Calculated properties

Within r²SCAN ΔSCF on r²SCAN+rVV10 geometries, a Hf atom (in C6H16HfN2; bonded to 2 N, and to 3 O of the surface) of the adsorbed product of the step O-H* + O-Hf(NEtMe)3* → (O)2Hf(NEtMe)2* + HNEtMe (earlier: Hf(NEtMe)4 binds at O-H and loses NEtMe as HNEtMe) on (001)-oriented monoclinic HfO<sub>2</sub> after surface hydroxylation (7.6 × 10¹⁴ OH/cm² in bridging sites) (0.95 nm⁻² coverage) (remark: its lab check passed, but had no case like this; its calibration, in a metal, may not carry over; the product may have lower forms; less sure for a transition metal in a compound) is found to have a Hf 4f7/2 binding energy (referenced to the vacuum level of the adsorbate-free surface, calibrated to one measured line) of 20.85 eV.